Computed values

| crystal | symmetry | theory | result |
|---|---|---|---|
| MgVO3 | Cmcm | r2SCAN, Reuss's bound at 300 K | Reuss bulk modulus at 300 K by r2SCAN 116.8 GPa |
| LaPtSb | F-43m, #216 | DFT-HSE06 | theoretical least direct gap 0.78 eV |